pyrite-type NiS2 (Pa-3) by r2SCAN => largest phonon frequency in the Brillouin zone 497 1/cm, DOS-weighted average phonon frequency ωav 249 1/cm, Debye temperature from the mean phonon frequency 478 K, widest phononic band gap 174 1/cm, vibrational energy at 0 K 46.3 meV atom⁻¹, heat capacity per unit mass at constant volume and 298 K 0.534 J/(g K)